Computed values

## NH3-induced Ti–N bond rupture in the oxidized titanium nitride surface model Ti(OH)3-NHTi(OH)3 under aqueous conditions, 3 extra explicit H2O, [etchant] = 1 M, incoming ligand coordinates to the metal first
ωB97M-V/SMD//B3LYP-D4 results
remark: this method missed its lab check; the metal has fewer neighbors than in many solids, so may react far more easily than its film; the metal may hold too few waters; ωB97M-V's barriers on metals are below measured ones; forms with a further bridge, which can be much lower, were left out
gas-phase electronic energy component of the Gibbs free energy of activation at 25 °C: -15.8 kJ mol⁻¹
contribution of implicit solvation to the free energy of activation at 25 °C: 43.3 kJ mol⁻¹
zero-point vibrational energy (ZPVE) contribution to the Gibbs energy of activation at 25 °C: -4.0 kJ mol⁻¹
thermal enthalpy term in the activation free energy at 25 °C: -0.7 kJ mol⁻¹
activation entropy term −TΔS‡ at 25 °C: 1.9 kJ mol⁻¹

## Si–O bond cleavage by H3PO4 in the low-k organosilicate cluster model Si(CH3)(OH)2-OSiH3 in aqueous solution, 1 M etchant, 4 more waters treated explicitly, associative channel
ωB97M-V/SMD//B3LYP-D4 results
remark: this method missed its lab check
gas-phase electronic energy component of the Gibbs free energy of activation at 25 °C: -32.4 kJ mol⁻¹
contribution of implicit solvation to the free energy of activation at 25 °C: 49.7 kJ mol⁻¹
zero-point vibrational energy (ZPVE) contribution to the Gibbs energy of activation at 25 °C: 3.2 kJ mol⁻¹
thermal enthalpy term in the activation free energy at 25 °C: -5.2 kJ mol⁻¹
activation entropy term −TΔS‡ at 25 °C: 66.9 kJ mol⁻¹

## Si-H bond scission in Si(SiH3)F2-H by F⁻ and NH4⁺ in aqueous solution (model of silicon), 3 additional explicit water molecules, 1 M preassociated etchant, associative pathway
ωB97M-V/SMD//B3LYP-D4 results
remark: this method missed its lab check
gas-phase electronic energy component of the Gibbs free energy of activation at 25 °C: 195.1 kJ mol⁻¹
contribution of implicit solvation to the free energy of activation at 25 °C: -103.3 kJ mol⁻¹
zero-point vibrational energy (ZPVE) contribution to the Gibbs energy of activation at 25 °C: -9.6 kJ mol⁻¹
thermal enthalpy term in the activation free energy at 25 °C: -6.6 kJ mol⁻¹
activation entropy term −TΔS‡ at 25 °C: 14.0 kJ mol⁻¹

## the aqueous cleavage of the W-O bond of WO2(OH)-OWO2OH (a cluster model of WO3) by acid hydrolysis with H3O⁺, 6 further explicit waters, etchant at 1 mol/L, hydrolysis
ωB97M-V/SMD//B3LYP-D4 results
remark: this method missed its lab check; the metal has fewer neighbors than in many solids, so may react far more easily than its film; the metal may hold too few waters; ωB97M-V's barriers on metals are below measured ones; forms with a further bridge, which can be much lower, were left out
gas-phase electronic energy component of the Gibbs free energy of activation at 25 °C: 71.3 kJ mol⁻¹
contribution of implicit solvation to the free energy of activation at 25 °C: -22.0 kJ mol⁻¹
zero-point vibrational energy (ZPVE) contribution to the Gibbs energy of activation at 25 °C: 1.5 kJ mol⁻¹
thermal enthalpy term in the activation free energy at 25 °C: -0.7 kJ mol⁻¹
activation entropy term −TΔS‡ at 25 °C: -0.9 kJ mol⁻¹

## cleavage of the Ge–Ge bond in the Ge cluster model Ge(GeH3)(OH)2-GeH3 by aqueous OH⁻, 1 M etchant, 6 more waters treated explicitly, associative channel
ωB97M-V/SMD//B3LYP-D4 results
remark: this method missed its lab check; ωB97M-V's barriers for Ge and SiGe are far above those from measured etch rates
gas-phase electronic energy component of the Gibbs free energy of activation at 25 °C: -58.9 kJ mol⁻¹
contribution of implicit solvation to the free energy of activation at 25 °C: 70.2 kJ mol⁻¹
zero-point vibrational energy (ZPVE) contribution to the Gibbs energy of activation at 25 °C: -0.9 kJ mol⁻¹
thermal enthalpy term in the activation free energy at 25 °C: -0.8 kJ mol⁻¹
activation entropy term −TΔS‡ at 25 °C: 56.2 kJ mol⁻¹

## OH⁻-mediated Si–O bond scission in the SiO2 model cluster SiF3-OSiH3 in water, 1 extra explicit H2O, 1 M etchant, associative mechanism
ωB97M-V/SMD//B3LYP-D4 results
remark: this method missed its lab check; with so few waters the barrier may be far off
gas-phase electronic energy component of the Gibbs free energy of activation at 25 °C: 57.8 kJ mol⁻¹
contribution of implicit solvation to the free energy of activation at 25 °C: 33.1 kJ mol⁻¹
zero-point vibrational energy (ZPVE) contribution to the Gibbs energy of activation at 25 °C: -5.7 kJ mol⁻¹
thermal enthalpy term in the activation free energy at 25 °C: -1.2 kJ mol⁻¹
activation entropy term −TΔS‡ at 25 °C: 2.2 kJ mol⁻¹

## HO2⁻-mediated cleavage of the Si-N bond of the silicon nitride cluster model Si(NHSiH3)2(OH)-NHSiH3 in water, the O-O bond of HO2⁻ staying intact, 1 M etchant, 3 more waters treated explicitly, associative channel
ωB97M-V/SMD//B3LYP-D4 results
remark: this method missed its lab check; ωB97M-V's Si-N barriers are far below those from measured etch rates
gas-phase electronic energy component of the Gibbs free energy of activation at 25 °C: 68.1 kJ mol⁻¹
contribution of implicit solvation to the free energy of activation at 25 °C: -16.8 kJ mol⁻¹
zero-point vibrational energy (ZPVE) contribution to the Gibbs energy of activation at 25 °C: -4.7 kJ mol⁻¹
thermal enthalpy term in the activation free energy at 25 °C: -3.9 kJ mol⁻¹
activation entropy term −TΔS‡ at 25 °C: 11.7 kJ mol⁻¹

## the aqueous cleavage of the Si-O bond of Si(OH)2-O in the ring Si(OH)2O(SiH2O)4 (a cluster model of SiO2) by HF2⁻ with NH4⁺, 3 further explicit waters, etchant at 1 mol/L, its parts already together, associative path
ωB97M-V/SMD//B3LYP-D4 results
remark: this method missed its lab check
gas-phase electronic energy component of the Gibbs free energy of activation at 25 °C: -53.5 kJ mol⁻¹
contribution of implicit solvation to the free energy of activation at 25 °C: 21.4 kJ mol⁻¹
zero-point vibrational energy (ZPVE) contribution to the Gibbs energy of activation at 25 °C: 12.6 kJ mol⁻¹
thermal enthalpy term in the activation free energy at 25 °C: -2.6 kJ mol⁻¹
activation entropy term −TΔS‡ at 25 °C: 61.9 kJ mol⁻¹

## the aqueous oxidation of the Si-Si bond of SiF3-SiH(SiH3)2 (a cluster model of silicon) by peracetic acid, 3 further explicit waters, etchant at 1 mol/L, multistep oxidation
ωB97M-V/SMD//B3LYP-D4 results
remark: this method missed its lab check
gas-phase electronic energy component of the Gibbs free energy of activation at 25 °C: 68.9 kJ mol⁻¹
contribution of implicit solvation to the free energy of activation at 25 °C: -80.5 kJ mol⁻¹
zero-point vibrational energy (ZPVE) contribution to the Gibbs energy of activation at 25 °C: 2.4 kJ mol⁻¹
thermal enthalpy term in the activation free energy at 25 °C: -2.1 kJ mol⁻¹
activation entropy term −TΔS‡ at 25 °C: 60.3 kJ mol⁻¹

## breaking of the boron–oxygen bond of B(OH)2–OSi(OH)3, a molecular model of borosilicate glass, by the F⁻ anion in water, no explicit water beyond the model, etchant concentration 1 mol·L⁻¹, associative mechanism
ωB97M-V/SMD//B3LYP-D4 results
remark: this method missed its lab check; with so few waters the barrier may be far off
gas-phase electronic energy component of the Gibbs free energy of activation at 25 °C: 111.8 kJ mol⁻¹
contribution of implicit solvation to the free energy of activation at 25 °C: -27.1 kJ mol⁻¹
zero-point vibrational energy (ZPVE) contribution to the Gibbs energy of activation at 25 °C: -1.4 kJ mol⁻¹
thermal enthalpy term in the activation free energy at 25 °C: -0.1 kJ mol⁻¹
activation entropy term −TΔS‡ at 25 °C: -0.8 kJ mol⁻¹

## H2O2-mediated Ge–O bond scission in the GeO2 model cluster Ge(OGeH3)2(OH)-OGeH3 in water without cleavage of the etchant's O–O bond, 1 M etchant, 3 more waters treated explicitly, associative channel
ωB97M-V/SMD//B3LYP-D4 results
remark: this method missed its lab check
gas-phase electronic energy component of the Gibbs free energy of activation at 25 °C: -75.9 kJ mol⁻¹
contribution of implicit solvation to the free energy of activation at 25 °C: 72.4 kJ mol⁻¹
zero-point vibrational energy (ZPVE) contribution to the Gibbs energy of activation at 25 °C: 10.1 kJ mol⁻¹
thermal enthalpy term in the activation free energy at 25 °C: -6.7 kJ mol⁻¹
activation entropy term −TΔS‡ at 25 °C: 70.2 kJ mol⁻¹

## the aqueous cleavage of the Sn-N bond of Sn(OH)3-NHSn(OH)3 (a cluster model of the oxidised surface of a nitride of Sn) by HF with H3O⁺, 3 further explicit waters, etchant at 1 mol/L, its parts already together, a path on which the metal first binds the new group
ωB97M-V/SMD//B3LYP-D4 results
remark: this method missed its lab check; the metal has fewer neighbors than in many solids, so may react far more easily than its film; the metal may hold too few waters; ωB97M-V's barriers on metals are below measured ones; forms with a further bridge, which can be much lower, were left out
gas-phase electronic energy component of the Gibbs free energy of activation at 25 °C: 123.8 kJ mol⁻¹
contribution of implicit solvation to the free energy of activation at 25 °C: -39.6 kJ mol⁻¹
zero-point vibrational energy (ZPVE) contribution to the Gibbs energy of activation at 25 °C: -4.9 kJ mol⁻¹
activation entropy term −TΔS‡ at 25 °C: 2.5 kJ mol⁻¹

## aqueous cleavage of the Si-O bond of SiH2(SiH3)-OH (a cluster model of silicon) by water (helped by H3PO4), 1 M etchant, 3 more waters treated explicitly, associative channel
ωB97M-V/SMD//B3LYP-D4 results
remark: this method missed its lab check
gas-phase electronic energy component of the Gibbs free energy of activation at 25 °C: 13.3 kJ mol⁻¹
contribution of implicit solvation to the free energy of activation at 25 °C: -1.8 kJ mol⁻¹
zero-point vibrational energy (ZPVE) contribution to the Gibbs energy of activation at 25 °C: 0.4 kJ mol⁻¹
thermal enthalpy term in the activation free energy at 25 °C: 0.5 kJ mol⁻¹
activation entropy term −TΔS‡ at 25 °C: 50.0 kJ mol⁻¹

## NH2O⁻-mediated Si–O bond scission in the SiO2 model cluster Si(OSiH3)3-OH in water, 1 M etchant, 3 more waters treated explicitly, associative channel
ωB97M-V/SMD//B3LYP-D4 results
remark: this method missed its lab check
gas-phase electronic energy component of the Gibbs free energy of activation at 25 °C: 64.6 kJ mol⁻¹
contribution of implicit solvation to the free energy of activation at 25 °C: 7.2 kJ mol⁻¹
zero-point vibrational energy (ZPVE) contribution to the Gibbs energy of activation at 25 °C: -1.2 kJ mol⁻¹
thermal enthalpy term in the activation free energy at 25 °C: -5.4 kJ mol⁻¹
activation entropy term −TΔS‡ at 25 °C: 18.1 kJ mol⁻¹

## hydrolytic Si–O cleavage facilitated by aqueous F⁻ in a Si(OSiH3)3-OH cluster representing SiO2, 1 M etchant, 3 more waters treated explicitly, associative channel
ωB97M-V/SMD//B3LYP-D4 results
remark: this method missed its lab check
gas-phase electronic energy component of the Gibbs free energy of activation at 25 °C: -67.5 kJ mol⁻¹
contribution of implicit solvation to the free energy of activation at 25 °C: 63.9 kJ mol⁻¹
zero-point vibrational energy (ZPVE) contribution to the Gibbs energy of activation at 25 °C: 6.4 kJ mol⁻¹
thermal enthalpy term in the activation free energy at 25 °C: -8.9 kJ mol⁻¹
activation entropy term −TΔS‡ at 25 °C: 78.4 kJ mol⁻¹

## HF-induced Sn–N bond rupture in the oxidized tin nitride surface model Sn(OH)3-NHSn(OH)3 under aqueous conditions, 3 extra explicit H2O, [etchant] = 1 M, incoming ligand coordinates to the metal first
ωB97M-V/SMD//B3LYP-D4 results
remark: this method missed its lab check; the metal has fewer neighbors than in many solids, so may react far more easily than its film; the metal may hold too few waters; ωB97M-V's barriers on metals are below measured ones; forms with a further bridge, which can be much lower, were left out
gas-phase electronic energy component of the Gibbs free energy of activation at 25 °C: 106.1 kJ mol⁻¹
contribution of implicit solvation to the free energy of activation at 25 °C: -37.7 kJ mol⁻¹
zero-point vibrational energy (ZPVE) contribution to the Gibbs energy of activation at 25 °C: -1.3 kJ mol⁻¹
thermal enthalpy term in the activation free energy at 25 °C: -1.7 kJ mol⁻¹
activation entropy term −TΔS‡ at 25 °C: 3.9 kJ mol⁻¹